First-principles data

SiH2(NEt2)2 adsorbed on fluorinated bixbyite In2O3(111), with 3.4 bridging F per nm², undissociated, 0.56 molecules/nm² by r2SCAN+rVV10 (remark: at best metastable, as a reacted form is lower in r2SCAN+rVV10; a bond of the surface opens) → shortest N_ads–In_surf bond distance 2.36 Å, shortest H_ads–In_surf bond distance 1.93 Å, shortest Si_ads–O_surf bond distance 1.73 Å, largest Δd(Si-H) on adsorption 0.213 Å, largest Δd(Si-N) on adsorption 0.128 Å, largest Δd(C-N) on adsorption 0.037 Å
clean Si₀.₅Ge₀.₅(100)-p(2×2) with buckled dimers, O atom (in O3Ru; bonded to Ru, and to Si and Ge of the surface; one of 2 alike) of reacted RuO4 (split into ORu (on Ge and Si), 2 × O (on Ge and Si) and O (on Si)), surface coverage 0.82 nm⁻² by r2SCAN+rVV10 (remark: one random arrangement of the alloy; other products may be lower) → bond length d(O-Ru) 2.26 Å, oxygen–silicon bond distance to the surface 1.72 Å, oxygen–germanium bond distance to the surface 1.85 Å, height along the surface normal, measured from the adsorbate-free slab's topmost heavy atom -2.1 Å
amorphous GeSe₂ network, reaction Ge-Se + HF → Ge-F + H-Se of one molecule with one Ge-Se bond, lowest obtained in a survey of bonds of the same type by rev-vdW-DF2 on r2SCAN+rVV10 geometries (remark: barely checked against measurements; a learned potential made the glass; probably about 0.2 eV too low, to judge by coupled cluster on molecules) → transition-state energy relative to the gas-phase molecule and pristine glass 0.33 eV
amorphous SiO2 with 1.4 free OH per nm², reaction Si(Me2amd)2* + H(Me2amd)(g) → Si(Me2amd)3* + H* (on O) (Me2amd = N,N'-dimethylacetamidinate) at a top Si atom (originally bonded to 4 O), 1.45 nm² cell by HSE06-D3(BJ)//r2SCAN+rVV10 (remark: not checked against measurements; a state may be metastable; another Si also takes a fifth neighbour, which the equation doesn't show; one patch of a glass that a learned potential made; the site is in a strained three-membered ring; the surface is metastable, as it has a lower form) → reaction energy of the ligand's uptake 0.27 eV
hydroxylated α-Al2O3(0001), with 5.1 terminal OH and 5.1 bridging OH per nm², band of the bend of OH bonded to Al (one mode per cell), 1.4 nm² cell by rev-vdW-DF2 (remark: such values missed their lab check in r2SCAN+rVV10) → harmonic vibrational wavenumber ν̃ 672 cm^-1
Σ3 (112)[11̄0] symmetric tilt grain-boundary diffusion of the substitutional Mg–vacancy pair, vacancy on Al sites, in CsCl-type IrAl by PBEsol (remark: not checked against measurements) → segregation energy relative to the same defect in bulk IrAl (negative = favourable) 0.28 eV
gaseous S(OtBu)2, name: bis(tert-butoxo)sulfur by ωB97X-D3(BJ) → S(center)–O(ligand) distance 1.626 Å, O–S–O interatomic angle 104 deg
a-InZnO (In:Zn = 2:1), O atom (of a hydroxyl; neighbours Zn at 1.91 Å (which has 4 O), In at 2.30 Å (6 O); H at 0.976 Å; 0.98 Å from the defect) at interstitial H (charge +1; as a hydroxyl; nearest metals Zn at 2.4 Å, In at 2.6 Å, In at 2.8 Å, In at 2.9 Å and In at 3.0 Å) by LAK on r2SCAN geometries (remark: such values missed their lab check; a learned potential made the glass; the structure isn't a minimum in HSE06; the sign means little, as η is near 1) → electric quadrupole coupling constant C_Q of the O-17 nucleus 5.74 MHz, η (EFG) 0.92
bare ZrN(100) following fluorine adsorption, 7.2 × 10¹⁴ cm⁻² F added, reaction HF(g) → F(surface) + 1/2 H2(g), surface unit cell of 0.84 nm² by r2SCAN+rVV10 (remark: not checked against measurements) → cumulative average reaction energy up to this coverage, starting from zero -2.18 eV
a-GaZnO (Ga:Zn = 1:1), O atom (of a hydroxyl; neighbours Ga at 1.93 Å (which has 5 O), Zn at 2.02 Å (5 O), Zn at 2.14 Å (4 O); H at 0.983 Å; 0.98 Å from the defect) at interstitial H (charge +1; as a hydroxyl; nearest metals Zn at 2.3 Å, Ga at 2.6 Å, Ga at 2.6 Å, Zn at 2.6 Å and Zn at 2.7 Å), broadening of 1 eV, energy axis shifted so the ZnO peak matches experiment by LAK with a full core hole on r2SCAN geometries (remark: not checked against measurements; a learned potential made the glass) → O K-edge XAS peak cross-section (1st of 2 peaks) 1.09 Mb, O K-edge XANES peak height (absolute cross section, 2nd of 2 peaks) 1.36 Mb
silicon on hafnium's site in a stack of monoclinic HfO₂(001) sandwiched between TaC(001) electrodes, 3.2 Å from the electrode's outer plane at interface 1, in the monoclinic HfO2, at a site bonded to 1 C + 5 O, 7.5×10¹³ per cm² by r²SCAN (remark: one site in one model; the defect moves or rebonds away from this site; includes another atom's leaving its site; includes a wider rearrangement of the stack; not checked against measurements) → ΔEf at EF = EF(electrode), w.r.t. Si and hcp-Hf 2.07 eV
Ni2AuSn4 [R-3m] by r²SCAN (remark: not checked against measurements) → ħ²ω_p² (Drude, E ∥ a) 42.0 eV², squared Drude plasma frequency (ħω_p)² along c 17.4 eV²